{"formula": "SnSi₃C", "sg": "C2/m", "case": "neutral silicon vacancy defect (Vac_Si) (next to 1 C), 30 atoms/cell", "xc": "PBEsol", "max. displacement of host atoms [Å]": 0.472}
{"formula": "Fe3GaGe2", "sg": "P6/mmm", "case": "neutral B interstitial, 36-atom cell", "xc": "r2SCAN", "max. displacement of host atoms [Å]": 0.369}
{"formula": "Ga₃In₃N₄As₂", "sg": "Cm", "case": "neutral gallium-on-indium antisite defect (Ga_In) (next to 1 N), 36 atoms/cell", "xc": "r2SCAN", "max. displacement of host atoms [Å]": 0.183}
{"formula": "In₈Te₄Se₃S", "sg": "P3m1", "case": "neutral sulfur self-interstitial (Sᵢ), 48 atoms/cell", "xc": "rVV10", "max. displacement of host atoms [Å]": 0.825}
{"formula": "Sn₂Ca₆NF", "sg": "Fm-3m", "case": "neutral calcium self-interstitial (Caᵢ), 30 atoms/cell", "xc": "r2SCAN", "max. displacement of host atoms [Å]": 1.429}
{"formula": "K2BaMnV2O8", "sg": "P-3m1", "case": "neutral Ba-on-K antisite, 28-atom cell", "xc": "r2SCAN", "max. displacement of host atoms [Å]": 0.517}
{"formula": "BaMg2Ag4", "sg": "I4/mmm", "case": "neutral H interstitial, 28-atom cell", "xc": "r2SCAN", "max. displacement of host atoms [Å]": 0.046}
{"formula": "Al₅Cu₄Ru", "sg": "Cm", "case": "neutral hydrogen interstitial defect (Hᵢ), 30 atoms/cell", "xc": "r2SCAN", "max. displacement of host atoms [Å]": 0.158}